First-principles data

At the HSEsol level, Mn₄SnC₂As (space group P6̄m2, hexagonal) (remark: not the ground state) shows a net magnetization of 1.6 μB/atom.
At the PET-OMat-S (machine-learned potential) level, UPtPb (space group P6̄2m, hexagonal) shows a min. optical phonon freq. at Γ (imag. as negative) of 29.37 cm-1.
According to WC, Zr3O5 (space group C2/c) (remark: doubtful: the average over energy may be far from the value at the Fermi level itself, and can even change the other way) has an electronic density of states near the Fermi level (within about 0.4 eV) of 0.356 states/eV per atom.
At the PET-OMat-S (machine-learned potential) level, LaCoNb2O7Br (space group P4/mmm) shows a Voigt–Reuss–Hill shear modulus of 46.82 GPa, a VRH Young's modulus of 125.6 GPa, a single-crystal elastic constant C11 of 234.4 GPa, a single-crystal elastic constant C12 of 37.55 GPa, a single-crystal elastic constant C13 of 101.4 GPa and a single-crystal elastic constant C33 of 259.9 GPa.